As2Mn2Sr in I4/mmm by r2SCAN+rVV10 => calculated energy gap 0.46 eV
Ir2K2O9Sr2 in P321 by r2SCAN => calculated energy gap 0.68 eV
LaO8RbW2 in P4/nnc by HSE06 => calculated energy gap 6.14 eV
RhTeY in F-43m by r2SCAN+rVV10 => calculated energy gap 0.67 eV